First-principles data

Task: estimate the harmonic transition-state theory on RPBE//rev-vdW-DF2 result for NH3* + O* → NH2* + OH* on Mo(110) (remark: the barrier may be too low, as DFT didn't follow the whole path).
Answer: log10 of the backward rate constant in s⁻¹ (300 °C, per site at unit coverages) 8.4

Q: What does harmonic transition-state theory on RPBE//rev-vdW-DF2 give for the surface reaction HI_ads + F_ads → HF_ads + I_ads on Ru(0001)?
A: The log10 of the backward rate constant in s⁻¹ (300 °C, per site at unit coverages) is -1.2.

Task: estimate the harmonic transition-state theory on r2SCAN+rVV10//rev-vdW-DF2 result for the surface reaction MoI4* + Si* → MoI3* + SiI* on the Si-terminated (112) surface of tetragonal MoSi2 (remark: the same calculation in rev-vdW-DF2 missed its lab check on barriers; the surface itself rearranges; a lower path, on which other bonds change too, may exist).
Answer: log10 of the backward rate constant in s⁻¹ (300 °C, per site at unit coverages) -10.5

Task: estimate the harmonic transition-state theory on rev-vdW-DF2 result for the BN(a) → B(a) + N(a) dissociation step on the Al-terminated Al3Ti(110) facet (remark: this method missed its lab check on barriers; the surface itself rearranges).
Answer: log10 of the backward rate constant in s⁻¹ (300 °C, per site at unit coverages) 9.2

Q: What does harmonic transition-state theory on optB88-vdW//rev-vdW-DF2 give for the reaction C2* → 2 C* on Si-terminated C54-TiSi2(111) (remark: the same calculation in rev-vdW-DF2 missed its lab check on barriers; the surface itself rearranges)?
A: The log10 of the backward rate constant in s⁻¹ (300 °C, per site at unit coverages) is -0.4.

Q: What does harmonic transition-state theory on r2SCAN+rVV10//rev-vdW-DF2 give for the reaction AlH2(Me-amd)* → AlH(Me-amd)* + H* on Rh(111) (Me-amd: N,N'-dimethylacetamidinate) (remark: the same calculation in rev-vdW-DF2 missed its lab check on barriers; the path may not begin at the reactant's pose; no saddle was found on the path; the slab's lower magnetic state isn't used)?
A: The log10 of the backward rate constant in s⁻¹ (300 °C, per site at unit coverages) is 12.7 and the log10 of the reaction probability per collision from the gas (300 °C) is 0.0.